Crystal	System	Theory	new Ga-Ge bond length in the product [Å]	new C-Ge bond length in the product [Å]
otherwise hydrogen-terminated Ge(110) surface	reaction Ga(C2H5)3(g) → Ga(C2H5)2* + C2H5* (dissociative adsorption) at two bonded surface atoms (bare Ge and bare Ge), 1.36 nm² supercell	r²SCAN+rVV10	2.45	2.00